Ge4SeS3 in P-1, interstitial As, an ordered alloy | HSE06 | d_min(As–Ge), q = +3: 2.44 angstrom | d_min(As–S), q = +1: 2.16 angstrom | d_min(As–S), q = -1: 2.17 angstrom